DFT results

Na₂Ta₂Se₃S (P3m1) (+1% biaxial strain in the (0001) plane) was studied in MGGAC, where its direction-averaged hole mass mh (harmonic mean) equals 0.618 m₀.
dry ice (carbon dioxide) was studied in rVV10 (remark: doubtful), where its direction-averaged hole mass mh (harmonic mean) equals 4.194 m₀.
Within r2SCAN+rVV10, triclinic disilver dimolybdate (remark: doubtful) is found to have a direction-averaged hole mass mh (harmonic mean) of 1.899 m₀.
Within r²SCAN, PbGeTeO₆ (P6̄c2) is found to have a direction-averaged hole mass mh (harmonic mean) of 0.719 m₀.
Mg₂Sb₂O₇ (P1̄) was studied in PBEsol (remark: doubtful), where its direction-averaged hole mass mh (harmonic mean) equals 5.652 m₀.
Sc₂Te₂ClBr (Cm) was studied in r2SCAN+rVV10+SOC, where its direction-averaged hole mass mh (harmonic mean) equals 0.729 m₀.
Within OFR2, Cu₂HgSiS₄ (I4̄2m) is found to have a direction-averaged hole mass mh (harmonic mean) of 0.371 m₀.
Within r²SCAN, Mg₂Zn₃O₅ (Imm2) (-3% biaxial strain in the (001) plane) (remark: doubtful) is found to have a direction-averaged hole mass mh (harmonic mean) of 0.930 m₀.
Within vdW-DF3-opt1, Ba₂Ti₂SnO₈ (C2/m) (remark: doubtful) is found to have a direction-averaged hole mass mh (harmonic mean) of 1.408 m₀.
Within r²SCAN, Cd₃MgZn₂Se₅Te (Cm) (+0.75% shear strain between [100] and [010]) is found to have a direction-averaged hole mass mh (harmonic mean) of 0.308 m₀, a strain energy per atom of 0.048 meV per atom and a σ_shear of 0.102 GPa.
Si₂H₄O₂SSe (Pc) was studied in optB88-vdW, where its direction-averaged hole mass mh (harmonic mean) equals 3.115 m₀.
Within r²SCAN, Cu₂HPS₄ (P1) (remark: doubtful) is found to have a direction-averaged hole mass mh (harmonic mean) of 0.699 m₀.
Within PBEsol+D3(BJ), MgCdZnHgS4 (Pmm2) is found to have a direction-averaged hole mass mh (harmonic mean) of 0.388 m₀.
C₃H₇NO₂Te (P2₁2₁2₁) was studied in rVV10 (remark: doubtful), where its direction-averaged hole mass mh (harmonic mean) equals 4.808 m₀.
Within SCAN, K₃SbO₄ (P4̄3n) (-4.5% biaxial strain in the (001) plane) (remark: doubtful) is found to have a direction-averaged hole mass mh (harmonic mean) of 4.558 m₀.
Within r²SCAN, SrZnO2 (R-3m) (+1% biaxial strain in the (10-10) plane) is found to have a direction-averaged hole mass mh (harmonic mean) of 1.417 m₀, a strain energy per atom of 1.539 meV per atom and a mean in-plane normal stress in the tension-positive convention of 1.398 GPa.
Within PBEsol, Ca₂CdSeO₆ (Fm3̄m) (remark: doubtful) is found to have a direction-averaged hole mass mh (harmonic mean) of 1.164 m₀.
Within PBEsol+U, MnNiS₂O₈ (P3̄m1) (remark: doubtful) is found to have a direction-averaged hole mass mh (harmonic mean) of 2.181 m₀.
Within r2SCAN+D3(BJ), demicheleite-(I) (bismuth thioiodide) (Pnma) is found to have a direction-averaged hole mass mh (harmonic mean) of 1.008 m₀.
sodium tellurate(VI) (Cmcm) was studied in PBEsol (remark: doubtful), where its direction-averaged hole mass mh (harmonic mean) equals 3.163 m₀.
Within LDA, RbAg₂AuS₂ (C2/c) is found to have a direction-averaged hole mass mh (harmonic mean) of 0.518 m₀.
Li2FeO4 (Cmcm) was studied in mBJ (remark: not the ground state), where its direction-averaged hole mass mh (harmonic mean) equals 1.899 m₀ and its largest single-site spin moment (m_max) equals 0.893 μ_B.
Within SCAN, YTaN₂O (Fmmm) is found to have a direction-averaged hole mass mh (harmonic mean) of 0.353 m₀.
Within r²SCAN, ZrSn₃S₇Se (R3m) is found to have a direction-averaged hole mass mh (harmonic mean) of 1.028 m₀.
bronze-phase titanium(IV) oxide (+6.75% shear strain between [001] and [010]) was studied in LDA (remark: doubtful), where its direction-averaged hole mass mh (harmonic mean) equals 3.622 m₀. In the lab, unstrained TiO2 (anatase, I41/amd) shows a hole mass of 0.8 m_e (298 K).
Nb₂MoO₈ (Cmm2) (at 2.5 GPa) was studied in MS-PBEl, where its direction-averaged hole mass mh (harmonic mean) equals 2.284 m₀.
gallium sesquioxide (C2/m) was studied in r²SCAN, where its direction-averaged hole mass mh (harmonic mean) equals 2.858 m₀.
barium hexafluoronickelate(IV) (R3̄m) (+3% biaxial strain in the (0001) plane) was studied in r²SCAN (remark: doubtful), where its direction-averaged hole mass mh (harmonic mean) equals 5.407 m₀.
Within PBEsol, Rb₄TaNb₃N₈ (P4̄) is found to have a direction-averaged hole mass mh (harmonic mean) of 0.749 m₀ and a median of the optical transition energies of 4.465 eV.
gallium oxide bromide (Pmmn) was studied in rev-vdW-DF2 (remark: doubtful), where its direction-averaged hole mass mh (harmonic mean) equals 1.244 m₀.
SrAl₂ZrO₆ (R32) was studied in mBJ (remark: doubtful), where its direction-averaged hole mass mh (harmonic mean) equals 1.767 m₀.
Within PBEsol+D3(BJ), silicon(IV) selenide (P3̄m1) (+0.75% biaxial strain in the (0001) plane) is found to have a direction-averaged hole mass mh (harmonic mean) of 0.368 m₀.